ZnPb5SeTe5 (space group No. 156) by LAK -> electron band mass 0.19 mₑ
Hf2ZrSiO8 (space group Cmm2) by mBJ -> electron band mass 1.23 mₑ
UAg2F8 (space group No. 139) by MGGAC (remark: doubtful) -> electron band mass 3.50 mₑ
GaLaB2O6 (space group No. 148) by AM05 -> electron band mass 1.68 mₑ
MnK2Cl4Br2 (space group No. 139), -1.2% [001] uniaxial strain by PBEsol -> electron band mass 0.64 mₑ
Na3K2Br5 (space group No. 12) by PBEsol -> electron band mass 0.35 mₑ
Ni2SiO4 (space group No. 227), under 10 GPa by PBEsol -> electron band mass 1.02 mₑ
RbKH2S2O6 (space group P1), +3% uniaxial strain along [001] by r2SCAN -> electron band mass 1.55 mₑ
Ca3As2 (space group No. 194) by r2SCAN -> electron band mass 0.25 mₑ
SnSi4O9 (space group No. 5), under 3 GPa by r2SCAN (remark: doubtful) -> electron band mass 1.42 mₑ
CaBa2F6 (space group No. 139) by PBEsol -> electron band mass 0.57 mₑ
C22H24Te4 (space group No. 2) by r2SCAN+D3(BJ) -> electron band mass 3.90 mₑ
ZrHfSiO6 (space group No. 156) by r2SCAN -> electron band mass 1.56 mₑ
Cs2LiYI6 (space group Fm-3m), +2% uniaxial strain along [110], other dimensions held by MS-PBEl (remark: doubtful) -> electron band mass 1.33 mₑ
C6H10INO2 (space group No. 2), under 8 GPa by rVV10 (remark: doubtful) -> electron band mass 3.07 mₑ
TiZnCu2S4 (space group No. 82) by TASK -> electron band mass 0.84 mₑ
Mg3CdPbSeTe4 (space group Cm) by r2SCAN -> electron band mass 0.54 mₑ
SnH3Cl (space group No. 36) by r2SCAN+D3(BJ) -> electron band mass 0.49 mₑ
GaAlS2Se (space group No. 36), (010) biaxial strain, ε = -1.6% by PBEsol+D3(BJ) (remark: doubtful) -> electron band mass 0.51 mₑ
IrAuS4 (space group P2/m), +1.5% biaxial strain in the (001) plane by PBEsol -> electron band mass 0.41 mₑ
CH2ClI (space group No. 33), (001) biaxial strain, ε = +0.5% by r2SCAN -> electron band mass 1.42 mₑ
Zn4SeTe2S (space group Cm), +1.6% uniaxial strain along [001], other dimensions held by PBEsol -> electron band mass 0.10 mₑ
Sn5MgTe6 (space group No. 12) by r2SCAN -> electron band mass 0.22 mₑ
r-BN by r2SCAN+rVV10 -> electron band mass 0.49 mₑ